Compound & Case & Functional & Remark & Result \\
\hline
Cl atom occupying one Al site at a Σ11 (113)/[1-10] symmetric tilt grain boundary in Cu3Au-type Al₃Sc & Al-site substitution, d = 1.4 Å from the GB plane, GB area per solute 1.11 nm² & r2SCAN meta-GGA & not checked against measurements & impurity segregation energy with respect to a substitutional lattice site in bulk Al₃Sc (negative if bound) -0.80 eV \\
Si_Al at the Al₃Sc(111)//Ru(0001) CSL interface & substituting on the most compressed Al site, one solute atom per 0.87 nm², matched at 3:13 surface cells, rotated by 16.1°, Ru strained by 2.7% and 2.7% & r2SCAN meta-GGA & not checked against measurements; an idealized interface, with no sites tried inside the Ru & impurity segregation energy with respect to a substitutional lattice site in bulk Al₃Sc (negative if bound) -0.32 eV \\
S on the Sc site at the coincidence interface between Al₃Sc(111) and N-terminated TiN(111) & areal solute density 1/0.87 nm⁻², commensurate 1:4 surface cells, θ = 0°, ε(TiN) = -3.4%, -3.4% & r2SCAN meta-GGA & not checked against measurements; an idealized interface, with no sites tried inside the TiN & impurity segregation energy at the most favourable site with respect to a substitutional lattice site in bulk Al₃Sc (negative = exothermic) -0.94 eV \\
Mn substituting for Sc at the coincidence interface of Al3Sc(111) with O-terminated α-quartz SiO2(0001) & one solute atom per 0.87 nm², matched at 3:4 surface cells, rotated by 30°, SiO2 strained by 1.7% and 1.7% & RPBE & not checked against measurements; an idealized interface, with no sites tried inside the SiO2; the partner has distorted; a lower structure may exist & impurity segregation energy at the most favourable site with respect to a substitutional lattice site in bulk Al₃Sc (negative = exothermic) -0.37 eV \\
Al substituting for Sc at the metastable form of the coincidence interface of Al3Sc(111) with N-terminated wurtzite AlN(000-1) & Γ = 1/1.16 nm⁻² (antisite atoms), 4:13 surface-cell registry, azimuthal rotation 13.9°, AlN strained 3.2% and 3.2% & r2SCAN meta-GGA & not checked against measurements; an idealized interface, with no sites tried inside the AlN; the clean interface may be only metastable & impurity segregation energy at the most favourable site with respect to a substitutional lattice site in bulk Al₃Sc (negative = exothermic) -2.12 eV \\
Si replacing Sc at the coincidence heterointerface of Al₃Sc(111) and the Ta-terminated (0001) face of WC-prototype TaN & areal solute density 1/0.87 nm⁻², commensurate 1:4 surface cells, θ = 0°, ε(TaN) = -1.6%, -1.6% & DFT (PBEsol) & not checked against measurements; an idealized interface, with no sites tried inside the TaN & impurity segregation energy at the most favourable site with respect to a substitutional lattice site in bulk Al₃Sc (negative = exothermic) -1.06 eV \\
Si substituting for Al at the coincidence interface of Al3Sc(111) with two sheets of graphene & area per solute 0.87 nm², commensurate at 3:16 surface cells, twist angle of 30°, in-plane strains of 1.8% and 1.8% in the graphene & rev-vdW-DF2 & not checked against measurements; an idealized interface, with no sites tried inside the graphene & impurity segregation energy at the most favourable site with respect to a substitutional lattice site in bulk Al₃Sc (negative = exothermic) -0.48 eV \\
S substituting for Sc at the coincidence interface of Al3Sc(111) with Si-terminated 3C-SiC(111) & substitution at the most compressed Sc site, coverage one solute per 1.16 nm², 4 and 13 surface cells matched, relative rotation 13.9°, SiC strained 4.1% and 4.1% & r2SCAN meta-GGA & not checked against measurements; an idealized interface, with no sites tried inside the SiC & impurity segregation energy with respect to a substitutional lattice site in bulk Al₃Sc (negative if bound) -2.36 eV \\
Sc_Al at the Al₃Sc(111)//Ti(0001) CSL interface & one antisite atom in 0.87 nm², cells matched 1:4 at the surfaces, in-plane twist 0°, Ti strains -1.6% and -1.6% & RPBE & not checked against measurements; an idealized interface, with no sites tried inside the Ti & impurity segregation energy at the most favourable site with respect to a substitutional lattice site in bulk Al₃Sc (negative = exothermic) -0.08 eV \\